{"formula": "Cu₃PSe₄", "sg": "P4̄3m, no. 215", "case": "neutral V_Se center, 32 atoms per supercell", "xc": "LDA", "density of states within about 0.4 eV of the Fermi level [states/eV per atom]": 0.325}
{"formula": "HfTa4C5", "sg": "I4/m", "case": "B substituting for C (next to 2 Hf and 4 Ta), 1 in 15", "xc": "PBEsol", "density of states within about 0.4 eV of the Fermi level [states/eV per atom]": 0.296}
{"formula": "intermetallic Ir₃InAl₂", "sg": "P4/mmm, no. 123", "case": "Ag_In center, on 1 of 4 sublattice sites", "xc": "WC", "density of states within about 0.4 eV of the Fermi level [states/eV per atom]": 0.278}
{"formula": "intermetallic PtPd₉Sn₂", "sg": "P4/mmm, no. 123", "case": "In_Sn center, on 1 of 4 sublattice sites", "xc": "HSE06", "density of states within about 0.4 eV of the Fermi level [states/eV per atom]": 0.520}
{"formula": "MnCoB2", "sg": "Pmc21", "case": "neutral B vacancy (site 1 of 2), 32-atom cell", "xc": "r2SCAN", "density of states within about 0.4 eV of the Fermi level [states/eV per atom]": 0.467, "spin polarisation near the Fermi level [%]": -34.63, "net spin moment of the cell [μB]": 22.61, "largest spin moment on one atom [μB]": 2.820}
{"formula": "scandium titanium tin nitride (Sc₂TiSnN)", "sg": "P4/mmm, no. 123", "case": "vanadium substituting for scandium, on 1 of 12 sublattice sites", "xc": "HSE06", "density of states within about 0.4 eV of the Fermi level [states/eV per atom]": 0.411, "spin polarisation near the Fermi level [%]": -3.80, "net spin moment of the cell [μB]": 8.079, "largest spin moment on one atom [μB]": 2.131}
{"formula": "ZrNb2C3", "sg": "Immm", "case": "neutral N interstitial, 30-atom cell", "xc": "r2SCAN+SOC", "density of states within about 0.4 eV of the Fermi level [states/eV per atom]": 0.297}
{"formula": "intermetallic MnFe₃Co₃", "sg": "Fmm2, no. 42", "xc": "PBEsol", "density of states within about 0.4 eV of the Fermi level [states/eV per atom]": 1.192, "spin polarisation near the Fermi level [%]": -20.49, "largest spin moment on one atom [μB]": 2.551}
{"formula": "delta-Al₃Pd₂", "case": "W_Al center (6-fold site), 2.38% W doping", "xc": "r2SCAN", "density of states within about 0.4 eV of the Fermi level [states/eV per atom]": 0.260}
{"formula": "intermetallic Pd₄Ag₃Cu", "sg": "C2/m, no. 12", "case": "Cd_Pd center, on 1 of 16 sublattice sites", "xc": "BEEF-vdW", "density of states within about 0.4 eV of the Fermi level [states/eV per atom]": 0.498}
{"formula": "intermetallic Mg₄Au₅Al", "sg": "P4/mmm, no. 123", "case": "neutral Bᵢ center, 40 atoms per supercell", "xc": "r2SCAN", "density of states within about 0.4 eV of the Fermi level [states/eV per atom]": 0.252}
{"formula": "tantalum niobium carbide (Ta₅NbC₃)", "sg": "P3m1, no. 156", "case": "W_Ta center (site 4 of 5), on 1 of 20 sublattice sites", "xc": "HISS", "density of states within about 0.4 eV of the Fermi level [states/eV per atom]": 0.222}
{"formula": "La₈SbP₃Te₄", "sg": "R3̄m, no. 166", "case": "neutral V_P center, 32 atoms per supercell", "xc": "LDA", "density of states within about 0.4 eV of the Fermi level [states/eV per atom]": 0.479}
{"formula": "TaNb2Mo3", "sg": "Cmmm", "case": "Hf substituting for Mo (next to 4 Mo and 4 Nb), 1 in 12", "xc": "r2SCAN", "density of states within about 0.4 eV of the Fermi level [states/eV per atom]": 0.831}
{"formula": "Sc₅P₄O", "sg": "I4, no. 79", "case": "La_Sc center (13-fold site), on 1 of 15 sublattice sites", "xc": "HSE06", "density of states within about 0.4 eV of the Fermi level [states/eV per atom]": 0.175}
{"formula": "Ti3TaCo8", "sg": "R3m", "xc": "PBEsol", "density of states within about 0.4 eV of the Fermi level [states/eV per atom]": 1.400, "spin polarisation near the Fermi level [%]": -3.87, "largest spin moment on one atom [μB]": 0.163}
{"formula": "molybdenum cobalt germanide (MoCoGe₄)", "sg": "Pmc2₁, no. 26", "case": "neutral V_Mo center, 24 atoms per supercell", "xc": "LDA", "density of states within about 0.4 eV of the Fermi level [states/eV per atom]": 0.457}
{"formula": "Ca2MgAu4Ga3", "sg": "P-4m2", "case": "Li substituting for Au (site 1 of 3), 1 in 16", "xc": "LDA", "density of states within about 0.4 eV of the Fermi level [states/eV per atom]": 0.470}
{"formula": "intermetallic SrCa₂YPd", "sg": "P4/mmm, no. 123", "case": "neutral Srᵢ center, 30 atoms per supercell", "xc": "HSEsol", "density of states within about 0.4 eV of the Fermi level [states/eV per atom]": 0.824}
{"formula": "ThSiSe", "sg": "I4/mmm, no. 139", "case": "neutral V_Se center, 30 atoms per supercell", "xc": "r2SCAN+D4", "density of states within about 0.4 eV of the Fermi level [states/eV per atom]": 0.264}
{"formula": "Ga₈N₃P₃Sb₂", "sg": "Pm, no. 6", "case": "neutral V_Ga center (site 2 of 8), 32 atoms per supercell", "xc": "v2-sregTM", "density of states within about 0.4 eV of the Fermi level [states/eV per atom]": 0.128}
{"formula": "yttrium boride (YB)", "sg": "R3̄m, no. 166", "case": "Cl_B center, on 1 of 14 sublattice sites", "xc": "r2SCAN", "density of states within about 0.4 eV of the Fermi level [states/eV per atom]": 0.597}
{"formula": "intermetallic Fe₆Co₅Ni", "sg": "P3̄m1, no. 164", "xc": "r2SCAN", "density of states within about 0.4 eV of the Fermi level [states/eV per atom]": 0.622, "spin polarisation near the Fermi level [%]": -56.61, "largest spin moment on one atom [μB]": 3.114}
{"formula": "AlNb₂C MAX phase", "xc": "HSE12s", "density of states within about 0.4 eV of the Fermi level [states/eV per atom]": 0.309}
{"formula": "iron iridium silicide (Fe₃IrSi₄)", "sg": "R3, no. 146", "xc": "TM", "density of states within about 0.4 eV of the Fermi level [states/eV per atom]": 0.603, "spin polarisation near the Fermi level [%]": 24.33, "largest spin moment on one atom [μB]": 0.384}
{"formula": "intermetallic NbVMo₂", "sg": "Fm3̄m, no. 225", "case": "neutral Mo_Nb center, 32 atoms per supercell", "xc": "MS1", "density of states within about 0.4 eV of the Fermi level [states/eV per atom]": 0.675}
{"formula": "YNiSn", "sg": "P31m", "case": "neutral Sn-on-Ni antisite (next to 6 Sn and 3 Y), 27-atom cell", "xc": "v2-sregTM", "density of states within about 0.4 eV of the Fermi level [states/eV per atom]": 0.417}
{"formula": "intermetallic Ti₅Ta", "sg": "P6̄2m, no. 189", "case": "vanadium substituting for tantalum, on 1 of 6 sublattice sites", "xc": "PBEsol", "density of states within about 0.4 eV of the Fermi level [states/eV per atom]": 1.420}
{"formula": "indium telluride (In₂Te₃)", "sg": "P3̄m1, no. 164", "xc": "PBEsol+D3(BJ)", "density of states within about 0.4 eV of the Fermi level [states/eV per atom]": 0.474}
{"formula": "intermetallic Ti₆Al₇", "sg": "R3̄m, no. 166", "xc": "TM", "density of states within about 0.4 eV of the Fermi level [states/eV per atom]": 0.635}
{"formula": "potassium cobalt selenide (KCo₂Se₂)", "sg": "I4/mmm, no. 139", "xc": "r2SCAN", "remark": "doubtful: it relaxed to a cell whose proportions differ from the given one's by over 8%", "density of states within about 0.4 eV of the Fermi level [states/eV per atom]": 0.493, "spin polarisation near the Fermi level [%]": -56.30, "shear modulus (Hill average) [GPa]": 23.32, "Young's modulus (Hill average) [GPa]": 59.08, "elastic constant C11 [GPa]": 93.70, "elastic constant C12 [GPa]": 18.08}
{"formula": "CaTiIr2Ge", "sg": "I-4m2", "xc": "MS0", "density of states within about 0.4 eV of the Fermi level [states/eV per atom]": 0.624}